First-principles data

compound  symmetry  method  result  measured
CaFe2O4-type BaDy2O4  -  r²SCAN+rVV10  ρ 8.13 g/cm3; energy relative to competing phases -36 meV/atom  -
SrZnPF  P4/nmm  r2SCAN  ρ 4.65 g/cm3; energy relative to competing phases -8 meV/atom; cohesive energy of the solid 4.00 eV per atom  -
HgP4  P-3m1, no. 164  r²SCAN+D4  ρ 4.82 g/cm3; energy relative to competing phases 43 meV/atom  -
NaSrTa2O6F  Imma, no. 74  r2SCAN  ρ 6.71 g/cm3; energy relative to competing phases -20 meV/atom; cohesive energy of the solid 6.60 eV per atom  -
HgTeO3 (mercury(II) tellurite)  P-1, no. 2  r2SCAN  ρ 7.86 g/cm3; energy relative to competing phases 12 meV/atom; cohesive energy of the solid 3.08 eV per atom  HgTeO3 (phase not stated): density 7.66 g/cm³
TaNb5C4  C2/m, no. 12  r2SCAN  ρ 8.83 g/cm3; energy relative to competing phases 56 meV/atom; cohesive energy of the solid 7.67 eV per atom; total DOS at the Fermi energy 0.28 per eV per atom  -
ZnNiMnO4  Imma, no. 74  r²SCAN+U  ρ 5.67 g/cm3; energy relative to competing phases 20 meV/atom  -
Bi2GeTe4  R-3m, no. 166  vdW-DF3-opt2  ρ 7.35 g/cm3; energy relative to competing phases 4 meV/atom  density 7.54 g/cm³ (hexagonal, experimental density)
zircon-type scandium phosphate  -  r2SCAN  ρ 3.70 g/cm3; energy relative to competing phases -151 meV/atom; cohesive energy of the solid 6.28 eV per atom  density 3.71 g/cm³ (pretulite, calculated from X-ray cell)
Ga2V4O11  P-1  r²SCAN+U  ρ 5.08 g/cm3; energy relative to competing phases 28 meV/atom  -
BiPd2O4  P-1, no. 2  r2SCAN  ρ 8.93 g/cm3; energy relative to competing phases -17 meV/atom; cohesive energy of the solid 3.98 eV per atom; total DOS at the Fermi energy 0.26 per eV per atom  -
CrV2S4  C2/m, no. 12  revTPSS  ρ 4.46 g/cm3; total DOS at the Fermi energy 0.38 per eV per atom  -
ScTi4N5  Immm, no. 71  r2SCAN  ρ 5.19 g/cm3; energy relative to competing phases 13 meV/atom; cohesive energy of the solid 6.65 eV per atom; total DOS at the Fermi energy 0.37 per eV per atom  -
PbSe  Cmcm  vdW-DF3-opt2  ρ 8.33 g/cm3; energy relative to competing phases 45 meV/atom  PbSe (clausthalite, Fm-3m): density 8.28 g/cm³ (calculated from cell, X-ray)
LiTiPt2  I4/mmm, no. 139  r2SCAN  ρ 13.03 g/cm3; energy relative to competing phases -40 meV/atom; cohesive energy of the solid 5.33 eV per atom; total DOS at the Fermi energy 0.35 per eV per atom  -
Sr2Ta2O7 (strontium pyrotantalate)  Cmcm, no. 63  r2SCAN  ρ 6.99 g/cm3; energy relative to competing phases -11 meV/atom; cohesive energy of the solid 6.91 eV per atom  -